formula, system, theory, remark, quadrupole coupling C_Q of ¹⁷O [MHz]
non-crystalline InGaZnO4, "O atom (bonded to 1 In and 3 Zn; 3.25 Å from the defect) at an O vacancy (charge +2; the missing O was bonded to 1 In and 3 Zn; nearest metals Zn at 2.0 Å, In at 2.2 Å, Zn at 2.4 Å, Zn at 2.7 Å and Zn at 3.3 Å)", LAK on r2SCAN geometries, "such values missed their lab check; a learned potential made the glass; includes a lasting rearrangement of the glass; the sign means little, as η is near 1", -2.05